According to PBE, a (010)-oriented NiFeB2 surface [P21/m, no. 11] (film thickness 4.5 Å) (remark: doubtful: it includes the strain energy of another functional's geometry) has a surface formation energy of 2.94 J/m^2.

At the PBE level, a neutral As-on-Ta antisite defect in NbTaAsP [Imm2, no. 44] (36-atom supercell, referenced to the pure elements) (remark: doubtful: it includes the strain energy of another functional's geometry) shows an energy of formation of 3.84 eV.